Q: What does r²SCAN give for Si diffusion along the Σ11 symmetric tilt grain boundary of fcc Ir with boundary plane (113) and tilt axis [1-10] (remark: this method missed its lab check)?
A: The energy of Si in the substitutional position above its ground-state configuration there is 0.00 eV and the energy difference between the substitutional Si–vacancy pair on Ir sites and the most stable state of Si there is 1.20 eV.

Q: What does GGA-PBEsol give for Si diffusion along the Σ11 symmetric tilt grain boundary of fcc Cu with boundary plane (113) and tilt axis [1-10] (remark: the same calculation in r2SCAN missed its lab check)?
A: The energy of Si in the substitutional position above its ground-state configuration there is 0.00 eV, the energy difference between the substitutional Si–vacancy pair on Cu sites and the most stable state of Si there is 0.98 eV and the relative stability of the Si interstitial/interstitialcy (energy above the lowest-energy Si state there) is 1.50 eV.